Simulation summary

Compound, Symmetry, Case, Method, Remark, Result
molybdenum tungsten oxide MoW2O8, "Amm2, #38", -, PBEsol+DMFT, -, maximum dynamically screened moment of a d shell in the paramagnetic state 0.189 μ_B; largest instantaneous d-shell magnetic moment 1.594 μ_B
barium nickel oxide Ba3NiO4, "R-3c, #167", -, PBEsol+DMFT, -, maximum dynamically screened moment of a d shell in the paramagnetic state 1.878 μ_B; largest instantaneous d-shell magnetic moment 1.923 μ_B
L12 Ni3Sn, -, "Fe_Ni defect, sublattice concentration 1/24", PBEsol+DMFT, -, maximum dynamically screened moment of a d shell in the paramagnetic state 2.120 μ_B; largest instantaneous d-shell magnetic moment 2.439 μ_B
hafnium niobium oxide Hf3NbO, "R-3m, #166", -, PBEsol+DMFT, -, maximum dynamically screened moment of a d shell in the paramagnetic state 0.082 μ_B; largest instantaneous d-shell magnetic moment 1.750 μ_B; QP mass enhancement 1.047
Ruddlesden-Popper Sr3Fe2O6, I4/mmm, "Mn substituting for Fe, 1 in 8", PBEsol+DMFT, not the ground state, maximum dynamically screened moment of a d shell in the paramagnetic state 4.636 μ_B; largest instantaneous d-shell magnetic moment 4.671 μ_B
titanium molybdenum vanadium sulfide TiMo2VS8, "P3m1, #156", -, PBEsol+DMFT, -, maximum dynamically screened moment of a d shell in the paramagnetic state 0.507 μ_B; largest instantaneous d-shell magnetic moment 1.819 μ_B
Fe9CoPt2, P4/mmm, "Ag substituting for Fe (site 3 of 4), 1 in 18", PBEsol+DMFT, -, maximum dynamically screened moment of a d shell in the paramagnetic state 2.527 μ_B; largest instantaneous d-shell magnetic moment 2.750 μ_B
Ti2PS2, "R-3m, #166", -, PBEsol+DMFT, -, maximum dynamically screened moment of a d shell in the paramagnetic state 0.099 μ_B; largest instantaneous d-shell magnetic moment 1.532 μ_B; QP mass enhancement 1.129
intermetallic FePt2Au, "R-3m, #166", "(11-20) surface plane, 6.9 Å thick layer", PBEsol+DMFT, -, maximum dynamically screened moment of a d shell in the paramagnetic state 2.965 μ_B; largest instantaneous d-shell magnetic moment 3.081 μ_B
vanadium chromium selenide V3CrSe8, "R-3m, #166", "atomically thin sheet, thickness of 2 layers", PBEsol+DMFT, -, maximum dynamically screened moment of a d shell in the paramagnetic state 2.752 μ_B; largest instantaneous d-shell magnetic moment 3.103 μ_B
intermetallic Fe6CoPt2Ni, "P4mm, #99", -, PBEsol+DMFT, -, maximum dynamically screened moment of a d shell in the paramagnetic state 2.617 μ_B; largest instantaneous d-shell magnetic moment 2.835 μ_B
intermetallic MgMnRhPt, -, "(110)-oriented slab, around 9 angstroms thick, outermost magnesium swapped out for lithium", PBEsol+DMFT, -, maximum dynamically screened moment of a d shell in the paramagnetic state 4.065 μ_B; largest instantaneous d-shell magnetic moment 4.150 μ_B
chromium palladium carbide Cr2Pd2C, "R-3m, #166", -, PBEsol+DMFT, -, maximum dynamically screened moment of a d shell in the paramagnetic state 0.494 μ_B; largest instantaneous d-shell magnetic moment 2.002 μ_B; QP mass enhancement 1.382
cobalt palladium silicide CoPdSi, "P4/nmm, #129", "(100) surface plane, 10.5 Å thick layer", PBEsol+DMFT, -, maximum dynamically screened moment of a d shell in the paramagnetic state 0.744 μ_B; largest instantaneous d-shell magnetic moment 1.488 μ_B; QP mass enhancement 1.788
nickel indium antimonide Ni4InSb, "Cmcm, #63", "(010) surface plane, 8.7 Å thick layer", PBEsol+DMFT, -, maximum dynamically screened moment of a d shell in the paramagnetic state 0.139 μ_B; largest instantaneous d-shell magnetic moment 0.993 μ_B; QP mass enhancement 1.432
Ti3Cu4In, P4/mmm, "neutral In vacancy, 32-atom cell", PBEsol+DMFT, -, maximum dynamically screened moment of a d shell in the paramagnetic state 0.712 μ_B; largest instantaneous d-shell magnetic moment 1.758 μ_B